First-principles data

Crystal	Symmetry	System	Method	Remark	Isotropic ¹⁷⁷Hf hyperfine coupling a [MHz]	Axial ¹⁷⁷Hf hyperfine coupling b (A∥ = a + 2b) [MHz]
polar orthorhombic HfO2	Pca2_1	tantalum-yttrium pair (Ta_Hf–Y_Hf), charge +1, spin 1/2, about C1 symmetry, nucleus: Hf with 7 O at 2.03 to 2.28 Å, 4.53 Å from the atom with the most spin	r2SCAN on HSE06 geometries	the electron may be partly the host's own; the isotropic part lacks core polarization	1.23	2.04